Calculated properties

Task: estimate the r²SCAN+rVV10 result for the Ru3 cluster on a (101)-oriented α-cristobalite SiO<sub>2</sub> substrate with a surface density of 4.9 Si-H/nm² (most stable structure found, including reactions with the surface) (remark: it reacts with the surface, and a lower structure may well be missing).
Answer: minimum intra-cluster Ru-Ru bond length 2.20 Å, nearest-neighbor distance to a surface H atom 1.59 Å, total Bader charge of the cluster -0.39 e, Hirshfeld-partitioned net spin moment on the supported cluster 0.0 μB and cluster/support interaction energy with the isolated cluster kept at its adsorbed geometry (positive for attraction) 6.08 eV

Task: estimate the r²SCAN+rVV10 result for adsorbed Ru cluster of size n = 5 on Cu(111) (lowest in energy among the flat-lying isomers).
Answer: minimum intra-cluster Ru-Ru bond length 2.34 Å, nearest-neighbor distance to a surface Cu atom 2.47 Å, total Bader charge of the cluster -0.06 e, Hirshfeld-partitioned net spin moment on the supported cluster 7.9 μB and cluster/support interaction energy with the isolated cluster kept at its adsorbed geometry (positive for attraction) 11.02 eV

Q: What does GGA-PBEsol give for a supported Ru_3 cluster on θ-TaN(0001) terminated by a complete NH layer at the next N positions (minimum-energy piled-up or vertical arrangement) (remark: an idealized termination)?
A: The minimum intra-cluster Ru-Ru bond length is 2.29 Å, the nearest-neighbor distance to a surface N atom is 2.02 Å, the total Bader charge of the cluster is 0.56 e, the Hirshfeld-partitioned net spin moment on the supported cluster is 0.9 μB and the cluster/support interaction energy with the isolated cluster kept at its adsorbed geometry (positive for attraction) is 4.43 eV.

Q: What does r²SCAN+rVV10 give for an adsorbed ruthenium cluster of 4 atoms on single-layer MoS<sub>2</sub> (minimum-energy piled-up or vertical arrangement)?
A: The minimum intra-cluster Ru-Ru bond length is 2.45 Å, the nearest-neighbor distance to a surface S atom is 2.18 Å, the total Bader charge of the cluster is 0.84 e, the Hirshfeld-partitioned net spin moment on the supported cluster is 1.6 μB and the cluster/support interaction energy with the isolated cluster kept at its adsorbed geometry (positive for attraction) is 5.70 eV.

Q: What does r²SCAN+rVV10 give for a supported Ru_4 cluster on bare α-Al<sub>2</sub>O<sub>3</sub>(0001) (lowest in energy among the flat-lying isomers) (remark: the flat form isn't level)?
A: The minimum intra-cluster Ru-Ru bond length is 2.29 Å, the nearest-neighbor distance to a surface O atom is 2.23 Å, the total Bader charge of the cluster is -0.11 e, the Hirshfeld-partitioned net spin moment on the supported cluster is 7.8 μB and the cluster/support interaction energy with the isolated cluster kept at its adsorbed geometry (positive for attraction) is 5.87 eV.

Task: estimate the r²SCAN+rVV10 result for Ru_6 on O-terminated TiN(111), O filling every site of the next N layer (lowest in energy among the flat-lying isomers) (remark: an idealized termination).
Answer: minimum intra-cluster Ru-Ru bond length 2.21 Å, nearest-neighbor distance to a surface O atom 1.96 Å, total Bader charge of the cluster 1.97 e, Hirshfeld-partitioned net spin moment on the supported cluster 0.8 μB and cluster/support interaction energy with the isolated cluster kept at its adsorbed geometry (positive for attraction) 5.59 eV